PBEsol predicts that Al₃FeNi₂ [P3̄m1] has a Drude plasma energy (along c) of 4.366 eV, a resistivity times mean free path, ρλ (mean over directions) of 10.58 10⁻¹⁶ Ω m², a resistivity times mean free path, ρλ (in the basal plane) of 10.13 10⁻¹⁶ Ω m², a resistivity times mean free path, ρλ (along c) of 11.60 10⁻¹⁶ Ω m², an energy of mixing from FeAl and NiAl in the Pm-3m structure of 7.698 meV/atom and a Poisson's ratio (Hill average) of 0.354.
PBE predicts that LiMg5 [P-62m] (remark: doubtful) has a Drude plasma energy (along c) of 6.534 eV and a resistivity times mean free path, ρλ (along c) of 11.04 10⁻¹⁶ Ω m².